Calculations on an O atom (bonded to 2 In and 2 Zn; 3.25 Å from the defect) at an O vacancy holding one H (charge +1; as H on metal; the missing O was bonded to 1 In, 1 Ga and 1 Zn; nearest metals Ga at 1.7 Å, Zn at 1.8 Å, In at 2.3 Å, Zn at 3.4 Å and In at 3.5 Å) in amorphous In-Ga-Zn oxide (In:Ga:Zn = 5:1:3) with r2SCAN meta-GGA (remark: such values missed their lab check; a learned potential made the glass) yield a quadrupole coupling C_Q of ¹⁷O of -1.51 MHz and a field-gradient asymmetry η of 0.35. With HSE06 on r²SCAN geometries, we obtain for an O atom (bonded to 3 In; 2.44 Å from the defect) at an O vacancy holding one H (charge -1; as H on metal; the missing O was bonded to 2 In and 2 Zn; nearest metals Zn at 1.8 Å, In at 1.8 Å, Zn at 2.3 Å, In at 2.3 Å and Zn at 3.3 Å) in amorphous InZnO_x (In/Zn = 2/1) (remark: such values missed their lab check; a learned potential made the glass; the structure isn't a minimum in HSE06; it may ionize in a larger cell; metals trap two of the electrons, and in HSE06 such forms are almost never as stable as charge +1) a quadrupole coupling C_Q of ¹⁷O of 4.36 MHz. Calculations on an O atom (bonded to 3 In and 1 Ga; 2.98 Å from the defect) at interstitial H (charge -1; as H on metal; nearest metals Ga at 1.7 Å, In at 1.8 Å, Ga at 2.7 Å, In at 3.1 Å and Ga at 3.3 Å) in amorphous InGaO_x (In/Ga = 1/1) with r2SCAN meta-GGA (remark: such values missed their lab check; a learned potential made the glass; usually not the lowest form at this charge; includes a lasting rearrangement of the glass) yield a quadrupole coupling C_Q of ¹⁷O of 1.96 MHz and a field-gradient asymmetry η of 0.88. With HSE06 on r²SCAN geometries, we obtain for an O atom (bonded to 3 Ga; 2.85 Å from the defect) at an O vacancy holding one H (charge +1; as H on metal; the missing O was bonded to 2 Ga and 1 Zn; nearest metals Ga at 1.8 Å, Zn at 2.1 Å, Ga at 2.8 Å, Zn at 2.9 Å and Ga at 3.2 Å) in amorphous Ga-Zn oxide (Ga:Zn = 1:1) (remark: such values missed their lab check; a learned potential made the glass) a quadrupole coupling C_Q of ¹⁷O of 5.75 MHz. With HSE06 on r²SCAN geometries, we obtain for an O atom (bonded to 2 In and 1 Ga; to 2 In and 2 Ga without the defect; 3.14 Å from the defect) at interstitial H (charge -1; as H on metal; nearest metals Ga at 1.6 Å, In at 1.9 Å, Ga at 2.9 Å, Ga at 3.3 Å and In at 3.6 Å) in amorphous InGaO_x (In/Ga = 1/2) (remark: such values missed their lab check; a learned potential made the glass; usually not the lowest form at this charge) a quadrupole coupling C_Q of ¹⁷O of 5.31 MHz. With HSE06 on r²SCAN geometries, we obtain for an O atom (bonded to 1 In and 3 Zn at 1.99 to 2.19 Å) in amorphous InZnO_x (In/Zn = 1/2) (defect-free, quenched sample 7) (remark: such values missed their lab check; a learned potential made the glass) a quadrupole coupling C_Q of ¹⁷O of 1.60 MHz. Calculations on an O atom (bonded to 3 Ga; 2.76 Å from the defect) at interstitial H (charge +1; as a hydroxyl; nearest metals Ga at 2.4 Å, Ga at 2.6 Å, In at 2.7 Å, Ga at 2.8 Å and Ga at 3.0 Å) in amorphous phase of In-Ga-Zn-O with 2:3:1 cation stoichiometry with LAK on r²SCAN geometries (remark: such values missed their lab check; a learned potential made the glass) yield a quadrupole coupling C_Q of ¹⁷O of 4.49 MHz. With r2SCAN meta-GGA, we obtain for an O atom (bonded to 2 In and 1 Ga; 2.92 Å from the defect) at interstitial H (charge +1; as a hydroxyl; nearest metals In at 2.6 Å, In at 2.7 Å, In at 2.7 Å, Ga at 2.8 Å and In at 3.0 Å) in amorphous phase of In-Ga-Zn-O with 3:2:1 cation stoichiometry (remark: such values missed their lab check; a learned potential made the glass) a quadrupole coupling C_Q of ¹⁷O of 5.30 MHz and a field-gradient asymmetry η of 0.62.